DFT results

Formula; Theory; Remark; Result
Si-terminated TaSi2(10-12) with one Ta atom 4.2 Å below the surface replaced by Mo; rev-vdW-DF2; -; "height of Mo above the clean surface's top atoms -4.17 Å; displacement of Mo from the lattice site 0.02 Å; distance from Mo to the nearest Si 2.58 Å; Bader charge of Mo 0.22 e; largest displacement of a host atom 0.04 Å"
substitutional Mo at the Rh site 2.3 Å below the Al/Rh-terminated RhAl(110) surface; rev-vdW-DF2; -; "height of Mo above the clean surface's top atoms -2.09 Å; displacement of Mo from the lattice site 0.16 Å; distance from Mo to the nearest Al 2.62 Å; distance from Mo to the nearest Rh 2.89 Å; Bader charge of Mo -1.12 e; largest displacement of a host atom 0.12 Å"
Mo in place of one Si atom 4.5 Å below the Si-terminated CoSi2(111) surface; rev-vdW-DF2; -; "height of Mo above the clean surface's top atoms -4.49 Å; displacement of Mo from the lattice site 0.05 Å; distance from Mo to the nearest Co 2.33 Å; distance from Mo to the nearest Si 2.69 Å; Bader charge of Mo 0.67 e; largest displacement of a host atom 0.13 Å"
substitutional Mo at a site 5.4 Å below the Cu(100) surface; rev-vdW-DF2; -; "height of Mo above the clean surface's top atoms -5.31 Å; displacement of Mo from the lattice site 0.05 Å; distance from Mo to the nearest Cu 2.57 Å; Bader charge of Mo 0.48 e; largest displacement of a host atom 0.13 Å"
Mo_Al in RuAl(100) (Al-terminated, top-plane site); rev-vdW-DF2; magnetic, but relaxed without spin; "height of Mo above the clean surface's top atoms 0.03 Å; displacement of Mo from the lattice site 0.03 Å; distance from Mo to the nearest Ru 2.45 Å; distance from Mo to the nearest Al 2.89 Å; Bader charge of Mo 0.39 e; largest displacement of a host atom 0.08 Å"